Simulation summary

The (010) surface of Ba3Zn3Ga2 in Cmcm was studied in DFT-r2SCAN, where its N2 adsorption energy ΔE_ads in the molecular state from r2SCAN equals -0.92 eV.
Within DFT-r2SCAN, the (103) surface of UNi2Ge2 in I4/mmm, no. 139 is found to have a workfunction of 4.10 eV.
Within the study of a defect in HSE06 (with r²SCAN+rVV10's lattice and size correction), Cr on Mg's site in Mg3TeSe2 in Cc is found to have an EC − ED (HSE06) of 2.51 eV, an EA − E_VBM of the defect (HSE06) of 2.38 eV and a distance of the deepest charge transition level from the closer band edge, calculated with HSE06 of 0.86 eV.
Within HSE06, as a correction to r²SCAN+rVV10, the (110) surface of KGaTe2 in I-42d, no. 122 (remark: about 0.5 eV more on a face of like energy) is found to have an IP (HSE06) of 4.95 eV and an EA (HSE06) of 2.82 eV.
The (10-10) surface of Tb10In3Sb3 in P-62m, no. 189 was studied in r²SCAN+rVV10, where its workfunction equals 4.12 eV.
Within r²SCAN+rVV10, Mg4Al in Immm, no. 71 is found to have a magnetic moment of 0.00 μ_B/atom.
Within DFT-r2SCAN, Co2Ge3Se3 in R-3 is found to have an E_f of -0.32 eV atom⁻¹.
Within r²SCANh, AgIrS2 in R-3m is found to have a bandgap calculated with spin–orbit coupling (SOC) of 1.73 eV, a crystal density of 7.74 g cm⁻³ and an E_compound − E_competing phases of -30 meV atom⁻¹.